First-principles data

| Formula | Space group | System | Method | Cadmium–oxygen separation for the 5th to 6th closest neighbouring oxygen atoms [Å] | Bond-stretching force constant k between Cd and its 5th through 6th closest O atoms [eV/Å²] |
|---|---|---|---|---|---|
| β-Ga$_{2}$O$_{3}$ | C2/m, no. 12 | Cd replacing Ga, defect with net charge -1 on a six-coordinate (octahedral) Ga site | r²SCAN | 2.33 | 3.0 |